DFT (PBEsol) run on Cs2HfS3 (space group P21/m), (010) facet, 5.8 Å thin film finished: electron affinity = 2.5 eV
WC run on PtS (space group P42/mmc), (101) surface, 9.0 Å film finished: ionization potential = 5.5 eV